DFT results

Calculations on K₄SiGeP₄ in I222, No. 23 (uniaxially strained by +2% along [001]) with HSE06 yield a theoretical lowest direct band-gap energy E_dir of 2.275 eV.
With PBEsol, we obtain for Ti₅MoSb₂ in P4̄m2, No. 115 (remark: doubtful) an intrinsic resistivity at 300 K of 121 μΩ·cm.
In experiments on NaNO2 (Imm2), the optical gap is 3.14 eV (293 K). With GAM, we obtain for sodium nitrite in C2, No. 5 a theoretical band gap E_g of 2.3 eV.
Calculations on CaHN in I4mm, No. 107 with r2SCAN yield a highest Gamma-point phonon wavenumber of the calculated cell of 3390 cm^-1.
Calculations on ordered Ga₀.₆Al₀.₄N in I4̄m2, No. 119 (at 6 GPa) with r2SCAN yield a ΔV/V of -2.744 %.
With HSE06, we obtain for La₂GaSi₂ in P4/mbm, No. 127 a theoretical band gap E_g of 0.0 eV.
Calculations on TaNb3Se8 in R-3m with r2SCAN+D3(BJ) yield a density of 6.739 g/cc, a mean nearest-neighbor separation of 2.592 Å, an a-axis length of 6.959 Å, a unit-cell parameter c of 19.24 Å, an average distance between Ta and its 6 nearest neighbours of 2.587 Å and an average distance between Nb and its 6 nearest neighbours of 2.600 Å.
Calculations on Cu₆Ga₂N in Fm3̄m, No. 225 with r2SCAN (remark: doubtful: two programs disagree under PBEsol; without LO-TO splitting) yield an ω_max(Γ) of 464 cm^-1.